| compound | space group | system | theory | remark | result |
|---|---|---|---|---|---|
| MgHfCuZn | F-43m, No. 216 | - | MACE-MPA-0 (machine-learned potential) | without LO-TO splitting | ω_max(Γ) 255 cm-1 |
| MgAu₂Bi | P4/mmm, No. 123 | (110) slab, 9.7 Å film | PBEsol+D3 | doubtful: it includes the strain energy of another functional's geometry | surface energy per unit area 1.3 J/m2 |
| AcScTeO₆ | P312, No. 149 | (11-20) slab, 8.0 Å film | MACE-MPA-0 (machine-learned potential) | - | surface energy per unit area 1.1 J/m2 |
| YZrBi | P4/nmm | (100) surface, 8.6 Å film | GGA-PBEsol | - | electronic density of states near the Fermi level (within about 0.2 eV) 1.261 states/eV per atom |
| Sr₂Pt₄GaAl₃ | P-4m2, No. 115 | neutral platinum antisite on the aluminum site (4-fold site), 30-atom cell | r²SCAN | - | electronic density of states near the Fermi level (within about 0.4 eV) 0.418 states/eV per atom |
| NaGaTe₂ | I-42d, No. 122 | germanium substitutional on gallium, 1 in 8 | optB88-vdW | doubtful: the moment doesn't fit the electron count, so bands are partly filled on this k-mesh | total spin moment per cell 0.746 Bohr magnetons; largest atomic spin magnetic moment 0.093 Bohr magnetons |
| CaPb | P4/mmm, No. 123 | - | r²SCAN+SOC | doubtful | average Fermi velocity 9.625 10⁵ m/s |
| Tl4ZrTe4 | C2/m | Sb substituting for Te (next to 4 Tl and 2 Zr), 1 in 12 | LDA | - | calculated HOMO-LUMO gap 0.000 eV |
| Y₅Sn₃ | I4/mcm, No. 140 | (100) slab, 11.9 Å film | optPBE-vdW | doubtful: it includes the strain energy of another functional's geometry | surface energy per unit area 1.2 J/m2 |
| Mn₃Fe | - | (0001)-oriented film, about 12 Å thick ({0001} on the underlying hexagonal axes), with Co for the outermost Fe | r²SCAN | - | electronic density of states near the Fermi level (within about 0.2 eV) 1.166 states/eV per atom |
| Ti₃InN | R-3m, No. 166 | tungsten substitutional on titanium, 1 in 21 | GGA-PBEsol | - | lattice parameter a 5.844 Å; lattice parameter c 7.202 Å; average bond length at the dopant site (2 nearest neighbors) 2.087 Å; relative variation of the volume per atom 0.144 % |
| Ta₅Ru | C2/m, No. 12 | (100) slab, 19.4 Å film | r²SCAN | - | electron work function 4.0 eV |
| BiGaSnTe | R3m, No. 160 | neutral bismuth vacancy, 28-atom cell, from the pure elements | r²SCAN+D3(BJ) | - | ΔEf 0.9 eV |
| Ca₂Pt₄ZnSi₃ | P-4m2, No. 115 | gallium substitutional on platinum (site 2 of 3), 1 in 16 | r²SCAN | - | electronic density of states near the Fermi level (within about 0.4 eV) 0.429 states/eV per atom |
| Ru₂CoCu₂Al₅ | P4mm, No. 99 | neutral cobalt antisite on the copper site (next to 8 Al, 5 Cu and 1 Ru), 40-atom cell | r²SCAN | doubtful | total spin moment per cell 3.32 Bohr magnetons; largest atomic spin magnetic moment 1.253 Bohr magnetons |
| Nb3Ru | Immm | (100) surface, 9.6 Å film | r²SCAN+SOC | - | calculated energy band gap 0.0 eV |